{"compound": "Aurivillius-phase BaBi2Ta2O9", "space_group": "#139", "method": "r2SCAN+rVV10", "crystallographic density Dx [g/cm3]": 9.31, "formation energy ΔEcp relative to the most competing phases [meV atom⁻¹]": 11, "crystal binding energy relative to isolated atoms [eV per atom]": 6.17}
{"compound": "pyroxene-type BiGaO3", "system": "wavelength: 589", "method": "HSE06 with independent particles", "HSE06 absorption coefficient at 589 nm [per μm]": 0, "electronic dielectric constant ε∞ (HSE06, IPA)": 4.32, "Abbe value based on the HSE06 electronic structure": 25.0}
{"compound": "Ti3GeO8", "space_group": "#65", "method": "DD-RSH-CAM with spin-orbit coupling", "calculated smallest vertical gap relative to the band gap Eg, both from DD-RSH-CAM [eV]": 0.00}
{"compound": "InSe3", "space_group": "#1", "method": "r2SCAN+rVV10", "calculated energy gap [eV]": 0.89}
{"compound": "MgAl2GeN4", "space_group": "#31", "method": "HSE06", "calculated smallest direct band-gap energy Eg,dir [eV]": 4.87, "crystallographic density Dx [g/cm3]": 3.90, "formation energy ΔEcp relative to the most competing phases [meV atom⁻¹]": 6}
{"compound": "Ti7Ge3O20", "space_group": "#65", "method": "r2SCAN", "high-frequency dielectric constant ε∞": 6.07, "minimum optical phonon frequency at q = 0 [cm^-1]": -93, "wavenumber of the highest vibrational mode at the Brillouin zone center with TO–LO splitting [cm^-1]": 816}
{"compound": "La2Ru2Si2C", "space_group": "#12", "system": "gap: HSE06", "method": "PBEsol, with independent particles", "thickness for OD 3 at 193 nm [nm]": 52, "film RI at 193 nm": 1.75, "optical constant k of the film at 193 nm": 2.07}
{"compound": "CaGeTe2", "space_group": "P4/mmm", "method": "HSE06", "net spin moment [μB/atom]": 0.00}
{"compound": "β-ZrSi", "space_group": "Cmcm", "method": "linear response in r2SCAN", "λep": 0.17}
{"compound": "β-AgVO3", "space_group": "Cm", "method": "an optimally tuned hybrid (PBE-based)", "tuned short-range Fock exchange fraction α [%]": 37.9, "quadratic spread of the Wannier function used to tune the functional [Å²]": 0.86}
{"compound": "LaY2Mg2", "space_group": "#63", "method": "r2SCAN", "remark": "the magnetic order is undecided", "maximum magnetic moment on an individual atom [Bohr magnetons]": 0.11, "μ0M [T]": 0.05, "unsigned degree of spin polarisation at EF [%]": 2, "energy change from FM to the most stable non-FM ordering [meV per magnetic atom]": 2}
{"compound": "Ta7S12", "space_group": "#12", "method": "r2SCAN+rVV10", "single-layer E_vac − E_VBM (E_vac − EF for a metal) [eV]": 6.04, "vacuum level difference across the freestanding monolayer [eV]": 0.00, "calculated band gap increase from bulk to freestanding monolayer [eV]": 0.00, "total magnetic moment per area of an isolated single layer [μB per nm²]": 1.8, "area-normalized exfoliation energy [meV/Å^2]": 27.1}
{"compound": "Sc2InO", "space_group": "#63", "method": "r2SCAN", "MFP below which phonons contribute 50% of κ_lat at 300 K (r²SCAN, BTE) [nm]": 25.5, "four-phonon scattering fraction for heat-carrying modes at 300 K from the Boltzmann transport equation with r2SCAN [%]": 11.1, "lattice thermal conductivity enhancement on isotopic purification at 300 K (r2SCAN) [%]": 0.14}
{"compound": "ZrNbB3", "space_group": "Cmcm", "method": "r2SCAN", "G [GPa]": 222, "modulus of elasticity in tension [GPa]": 516}
{"compound": "Hg3ZnS4", "space_group": "I-42m", "method": "r2SCAN+rVV10", "heat of formation [eV per atom]": -0.39}
{"compound": "LiGdO2", "space_group": "Pnma", "method": "Meep, on r2SCAN with the gap of HSE06", "WGP ER (λ = 365 nm) [dB]": 0.0, "pass-axis transmittance of the wire grid at 365 nm [%]": 96}